Calculated properties

RuCs2Cl4Br2 in I4/mmm, No. 139 was studied in DFT (LDA), where its N(E) within ~0.4 eV of EF equals 0.504 states/eV per atom, its spin polarization around the Fermi energy equals -64.88 % and its largest on-site spin moment equals 1.345 μB.